- N on O's site near the interface of Al2O3 on GaN(0001), 4.7 Å into the amorphous Al2O3 from interface 1, the Ga face, (0001), of GaN against Al2O3, at a site bonded to 3 Al: HISS (remark: one site in one model; the same calculation in HSE06 missed its lab check) effective correlation energy U (charge 0) 1.28 eV
- Cu interstitial near the amorphous HfO2/amorphous In3GaZn2O8 interface, within the a-In3GaZn2O8 film, 0.5 Å away from interface no. 2, (4 O, 1 Zn)-coordinated at net charge +3, (2 O, 1 Zn)-coordinated at net charge +1: hybrid DFT (HSE06) (remark: one site in one model; includes a wider rearrangement of the stack; not converged with the cell's size) effective correlation energy U (charge +2) 1.78 eV